Simulation summary

B replacing N (B(N)) (next to 6 W) in V₂W₃C₂N₃ [No. 156] (site fraction 1/12) was studied in GGA-PBEsol, where its energy of substitution equals 0.5 eV. Within GGA-PBEsol, P substituting for O (next to 2 Cu) in Sr2CuO3 [Immm] (1 in 15) is found to have an energy of substitution of 5.5 eV. Within r²SCAN, Cr replacing Mo (Cr(Mo)) in MoFe₂Al [No. 225] (site fraction 1/8) (remark: not the ground state; doubtful: it includes the strain energy of another functional's geometry) is found to have an energy of substitution of -0.2 eV. Within PBEsol+D3(BJ), Hg replacing Au (Hg(Au)) in Sr₂AuGa₄Ge₃ [No. 115] (site fraction 1/4) (remark: doubtful: it includes the strain energy of another functional's geometry) is found to have an energy of substitution of 0.5 eV. Al replacing Pt (Al(Pt)) (next to 11 Cu and 1 Pt) in Pt₃Cu₈ [No. 12] (site fraction 1/9) was studied in r²SCAN, where its energy of substitution equals -0.6 eV. Within MACE-MPA-0 (machine-learned potential), Mn substituting for Ni (site 1 of 4) in Ti4Ni4Ge3Si5 [Pm] (1 in 8) is found to have an energy of substitution of 0.2 eV. Au replacing Zn (Au(Zn)) in CuZnRhO₄ [No. 74] (site fraction 1/4) was studied in GGA-PBEsol, where its energy of substitution equals 3.6 eV. Within MACE-MPA-0 (machine-learned potential), Co replacing Ru (Co(Ru)) (site 2 of 3) in Y₄Ru₃Rh [No. 123] (site fraction 1/12) is found to have an energy of substitution of 0.3 eV. Within mBEEF, Hf replacing Ba (Hf(Ba)) in Ba₂Nb₅O₉ [No. 123] (site fraction 1/4) (remark: doubtful: it includes the strain energy of another functional's geometry) is found to have an energy of substitution of 5.2 eV. Sc replacing Zn (Sc(Zn)) in sphalerite (ZnS) (site fraction 1/27) was studied in r²SCAN (remark: doubtful), where its energy of substitution equals -0.5 eV. Within rVV10, P replacing S (P(S)) (next to 3 Hf) in HfSn₂S₂Se₄ [No. 156] (site fraction 1/8) is found to have an energy of substitution of 2.4 eV. Within GGA-PBEsol, F replacing N (F(N)) in zinc blende GaN [No. 216] (site fraction 1/16) is found to have an energy of substitution of 0.3 eV. Te substituting for P in BaPt2P [I41/amd] (1 in 8) was studied in PET-OMAD-S (machine-learned potential), where its energy of substitution equals 0.8 eV. Sb replacing Pt (Sb(Pt)) (6-fold site) in Pt₃Se₄ [No. 141] (site fraction 1/12) was studied in GGA-PBEsol, where its energy of substitution equals 1.1 eV. Within GGA-PBEsol, Ir replacing Nb (Ir(Nb)) in orthorhombic perovskite KNbO₃ (site fraction 1/6) is found to have an energy of substitution of 7.7 eV. Within r2SCAN+rVV10, Si substituting for Al (next to 7 Ag and 5 Al) in Ag5Al7 [P2/m] (1 in 14) is found to have an energy of substitution of 0.7 eV. Cl substituting for Br in PdSe6Br2 [P-1] (1 in 6) was studied in HSE06+D3(BJ) (remark: doubtful: it includes the strain energy of another functional's geometry), where its energy of substitution equals 0.0 eV. Within r²SCAN, In replacing Sn (In(Sn)) (site 1 of 4) in NiAg₁₁Sn₄ [No. 25] (site fraction 1/8) is found to have an energy of substitution of -0.3 eV. Within HSE, As replacing Te (As(Te)) (site 7 of 8) in ordered Cd₀.₃₇₅Zn₀.₆₂₅Te [No. 1] (site fraction 1/16) (remark: doubtful: it includes the strain energy of another functional's geometry) is found to have an energy of substitution of 1.7 eV. Te replacing Ru (Te(Ru)) in B20 RuSi (site fraction 1/16) was studied in AM05 (remark: doubtful: it includes the strain energy of another functional's geometry), where its energy of substitution equals 5.1 eV. Within GGA-PBEsol, Sc substituting for Rh in PdRhSe3 [R-3] (1 in 6) is found to have an energy of substitution of -2.3 eV. Au replacing Pd (Au(Pd)) (site 3 of 3) in La₂Pd₄GaAs₃ [No. 21] (site fraction 1/12) was studied in PET-OMAD-S (machine-learned potential), where its energy of substitution equals 0.8 eV. Br substituting for S in GeS2 [P42/nmc] (1 in 16) was studied in HSE06+D3(BJ), where its energy of substitution equals 1.4 eV. Al replacing Ge (Al(Ge)) in Mn₂Co₃Ge [No. 164] (site fraction 1/6) was studied in GGA-PBEsol, where its energy of substitution equals -0.4 eV. Within HSE, Zn substituting for Mg in MgNi2Cu3 [P6/mmm] (1 in 6) (remark: doubtful: it includes the strain energy of another functional's geometry) is found to have an energy of substitution of 0.7 eV. Within LAK, Rh replacing Co (Rh(Co)) in Zr₄CoP [No. 124] (site fraction 1/4) (remark: doubtful: it includes the strain energy of another functional's geometry) is found to have an energy of substitution of -1.5 eV. Si replacing O (Si(O)) (next to 3 Ga) in InGaZnO₄ [No. 160] (site fraction 1/28) was studied in r2SCAN+rVV10, where its energy of substitution equals 7.0 eV. Within rVV10, Sc replacing Mo (Sc(Mo)) (site 1 of 2) in TiMo₂VS₈ [No. 156] (site fraction 1/6) is found to have an energy of substitution of -0.2 eV. Within r2SCAN+SOC, Pb replacing In (Pb(In)) in Au₂Zn₂In [No. 139] (site fraction 1/5) (remark: doubtful: it includes the strain energy of another functional's geometry) is found to have an energy of substitution of 0.2 eV. Within HSE, Cd replacing Al (Cd(Al)) (site 2 of 3) in Y₂MnPt₃Al₄ [No. 21] (site fraction 1/12) (remark: doubtful: it includes the strain energy of another functional's geometry) is found to have an energy of substitution of 1.6 eV. Cl replacing O (Cl(O)) (next to 2 Ir) in Y₂Ir₂O₇ [No. 227] (site fraction 1/28) was studied in r²SCAN, where its energy of substitution equals 2.6 eV. Within r²SCAN, Al replacing Si (Al(Si)) (3-fold site) in Hf₃Ni₂Si₄ [No. 12] (site fraction 1/12) is found to have an energy of substitution of 0.5 eV.